DFT results

Within ωB97M-V//ωB97X-D3(BJ), the gas-phase reaction RuO4 + SiF(OH)(OSiH3)2 → RuO3(OSiF(OSiH3)2)(OH) (second reactant: a molecular model of a silanol beside a fluoride; surface modeled: silica) (remark: not checked against measurements; a species has a lower, rearranged form) is found to have a reaction enthalpy ΔH_r (298 K) of 100.4 kJ mol⁻¹, a Gibbs free energy of reaction at 100 °C and 1 bar of 168.7 kJ mol⁻¹, a Gibbs free energy of reaction at 200 °C and 1 bar of 187.6 kJ mol⁻¹, a Gibbs free energy of reaction at 300 °C and 1 bar of 206.4 kJ mol⁻¹ and a Gibbs free energy of reaction at 400 °C and 1 bar of 225.2 kJ mol⁻¹.

CoCp(CO)2 adsorbed on bare Rh(111) (coverage 1.01 per nm², intact) was studied in rev-vdW-DF2 (remark: at best metastable, as a reacted form is lower in r2SCAN+rVV10), where its shortest adsorbate–surface C–Rh distance equals 1.93 Å.

WCl₅ + SiH₂Cl₂ → W(SiHCl₂)Cl₄ + HCl (silylation, gas phase) was studied in PW6B95-D3(BJ)//ωB97X-D3(BJ) (remark: not checked against measurements; strong spin-orbit coupling is left out), where its ΔH‡ (298 K, doublet path, vs. separated reactants) equals 116.4 kJ mol⁻¹.

Within CCSD(T)//PBE0-D3(BJ), the gas-phase reaction Ru(vtms)(CO)4 → Ru(CO)4 + SiMe3(vinyl) (vtms: vinyltrimethylsilane) is found to have a BDE_298 of 133.7 kJ mol⁻¹.

gaseous Mg(CF3)Cl⁺ (doublet, cation of: chloro(trifluoromethyl)magnesium) was studied in ωB97X-D3(BJ), where its Hirshfeld charge q(Mg) equals 0.96 e, its trifluoromethyl group charge (Hirshfeld) equals 0.28 e, its Hirshfeld charge q(Cl) equals -0.24 e, its Hirshfeld spin on Mg equals 0.14, its CF3 Hirshfeld spin population equals 0.83 and its Hirshfeld spin on Cl equals 0.02.

Within PBEsol on r²SCAN geometries, an extra Ru atom in silicon-rich hydrogenated amorphous silicon nitride (SiN:H) with 13% H (charge +4, Fermi level at mid-gap, mean over cells' lowest sites) (remark: not checked against measurements; the glass is a bond-switching model) is found to have an incorporation energy with respect to bulk Ru of 6.00 eV and a formation energy with μ_Ru set to the energy of an isolated Ru atom of -1.76 eV.

Within r²SCAN, monoclinic (P21/c) ZrO₂ with Gd on 3.12% of cation sites and F on 1.56% of anion sites (0 GPa, Zr₃₁GdO₆₃F quasirandom supercell, single configuration) is found to have a mean static dielectric constant at fixed strain of 20.0, a lowest eigenvalue of the clamped static dielectric tensor of 16.5, an intermediate principal static dielectric constant at constant strain of 21.0 and a largest eigenvalue of the static dielectric tensor at fixed strain of 22.4.

Within HSE06-D3(BJ)//r²SCAN+rVV10, the reaction O-H* + HfCp(NMe2)3 → O-Hf(C5H5)(NMe2)2* + HNMe2 (HfCp(NMe2)3 = (cyclopentadienyl)tris(dimethylamido)hafnium) at a full inhibitor layer of HCOOH (bound by HCOOH + OH* → CHO2* + H2O; 4.1 per nm²), less one molecule per cell, on a-SiO₂ with an OH site density of 4.1 sites/nm² (1.45 nm² supercell) (remark: not checked against measurements; one patch of a glass that a learned potential made; other bonds change too; the slab has a lower form) is found to have an adsorbed-product state energy with respect to the isolated reactants of -1.53 eV and a ΔE_rxn (separated reactants → separated products) of -1.29 eV.

Within LAK on r²SCAN geometries, a Zn atom (bonded to 4 O; 2.48 Å from the defect) at an O vacancy (charge +2; the missing O was bonded to 1 Ga and 2 Zn; nearest metals Zn at 1.9 Å, Ga at 2.4 Å, Zn at 2.5 Å, Ga at 2.8 Å and Zn at 3.6 Å) in amorphous indium gallium zinc oxide with an atomic ratio of In:Ga:Zn = 1:3:6 (remark: such values missed their lab check; a learned potential made the glass) is found to have a C_Q(⁶⁷Zn) of -40.9 MHz.

Within rev-vdW-DF2, H adsorbed on the Ni/Si-terminated (111) surface of NiSi with 3.5 preadsorbed Cl atoms per nm² (surface cell area 1.16 nm²) (remark: the layer rearranges into a higher form than its reference, and a lower one may exist) is found to have a shortest H-Si distance (adsorbate H, surface Si) of 1.50 Å.

Within r²SCAN+rVV10//rev-vdW-DF2, the reaction SiBrCl2* → SiCl2* + Br* on Si-terminated tetragonal MoSi2(112) (remark: not checked against measurements) is found to have a ΔE of reaction with adsorbates at infinite separation of -0.40 eV.

Within HSE, a Si atom (bonded to 4 Si at 2.34 to 2.42 Å; 1.7 Å into the Si from the Si/SiO2 interface at the channel's lower face) in a stack of Al₂O₃/SiO₂ gate stack on Si(001) (remark: one small model of the interface) is found to have a q_Si (IAO, ground state) of -0.19 e.